According to r2SCAN, the (101) surface of stannite SnFeCu2S4 (terminated by a half-occupied layer of Sn, with S beneath, from the bulk band edges) has an ionization energy of 5.4 eV.